Calculations on Na2YAuCl6 (Fm-3m) with DFT-PBE yield an E_form of -1.48 eV per atom.
With DFT-PBEsol, we obtain for L12 AuPd3 (Pm-3m) an E_form of -0.05 eV per atom.
With DFT-PBEsol, we obtain for In3BP4 (P-43m) an E_form of -0.06 eV per atom.
With DFT-PBE, we obtain for BiTaC2 (P6_3mc) (remark: doubtful: it includes the strain energy of another functional's geometry) an E_form of 0.66 eV per atom.
With MACE-MPA-0 (machine-learned potential), we obtain for Cd5STe4 (R3m) an E_form of -0.49 eV per atom.
With PET-OMAD-S (machine-learned potential), we obtain for WPBi (Pmn2_1) an E_form of 0.27 eV per atom.
With WC, we obtain for In5P4As (Cm) (remark: doubtful: it includes the strain energy of another functional's geometry) an E_form of -0.22 eV per atom.
Calculations on Sr3GeSe (P3m1) with DFT-PBE yield an E_form of -0.86 eV per atom.
With DFT-PBE, we obtain for HgMgSeTe (R3m) an E_form of -0.61 eV per atom.
Calculations on V4HCl (P-1) with DFT-PBEsol (remark: doubtful: it includes the strain energy of another functional's geometry) yield an E_form of -0.02 eV per atom.
With DFT (LDA), we obtain for CoAgAl2 (P4/mmm) (remark: doubtful: it includes the strain energy of another functional's geometry) an E_form of -0.36 eV per atom.
Calculations on Sr2HfTiO6 (P4/mmm) with DFT-PBE yield an E_form of -3.25 eV per atom.
Calculations on Hf3Ge3N8 (R-3m) with PET-OMAD-S (machine-learned potential) yield an E_form of -0.84 eV per atom.
With RPBE, we obtain for Mg2Hf3O8 (P6_3mc) (remark: doubtful: it includes the strain energy of another functional's geometry) an E_form of -3.05 eV per atom.
Calculations on Hf2CP (R-3m) with DFT (r2SCAN) (remark: doubtful: it includes the strain energy of another functional's geometry) yield an E_form of -1.24 eV per atom.
Calculations on Zr2NbSnTe8 (P2/m) with WC yield an E_form of -0.56 eV per atom.
With DFT-PBE, we obtain for CrCoCuPb (F-43m) (remark: doubtful) an E_form of 0.48 eV per atom.
With revPBE, we obtain for Sn2CGe (R3m) an E_form of 0.64 eV per atom.
Calculations on Cu2MgSnSe4 (I-42m) with DFT-PBEsol yield an E_form of -0.49 eV per atom.
Calculations on Hg6SSe5 (P3m1) with vdW-DF-cx yield an E_form of -0.25 eV per atom.
With PBE+SOC, we obtain for TiSiC2 (P63mc) an E_form of -0.14 eV per atom.
With DFT-PBE, we obtain for Li2AsTaO6 (R3) an E_form of -2.09 eV per atom.
Calculations on AlBNSb (P3m1) with DFT-PBE (remark: doubtful: it includes the strain energy of another functional's geometry) yield an E_form of 0.26 eV per atom.
Calculations on LuPb2SbO6 (P4/mmm) with revTPSS (remark: doubtful: it includes the strain energy of another functional's geometry) yield an E_form of -1.82 eV per atom.
Measurements on Au2P3 (C2/m) find a formation enthalpy of -23.3 kcal/mol, or -0.202 eV/atom (298 K). With SevenNet-0 (machine-learned potential), we obtain for Au2P3 (C2/m) an E_form of -0.15 eV per atom.
Measurements on Ga2Te3 (F-43m) find a formation enthalpy of -193 kJ/mol (298 K, calorimetry). With DFT (LDA), we obtain for Ga2Te3 (R-3m) an E_form of -0.19 eV per atom.
Measurements on Ta2O5 (phase not stated) find a formation enthalpy of -2100 kJ/mol, or -3.1 eV/atom (298 K). Calculations on Ta2O5 (Cmmm) with DFT-PBEsol yield an E_form of -2.90 eV per atom.
Calculations on SnGePb3 (Cm) with DFT-PBEsol yield an E_form of 0.27 eV per atom.
With PBE+U, we obtain for Gd2Ag2Ge3 (P2_1/m) an E_form of -0.52 eV per atom.
Calculations on Sr2Zr2Ir4Ga (C2/m) with DFT (r2SCAN) (remark: doubtful: it includes the strain energy of another functional's geometry) yield an E_form of -0.56 eV per atom.
With PET-OMAD-S (machine-learned potential), we obtain for CaInGe (P-62m) an E_form of -0.49 eV per atom.
With MACE-MPA-0 (machine-learned potential), we obtain for Mg2TiHfO6 (R3) an E_form of -3.22 eV per atom.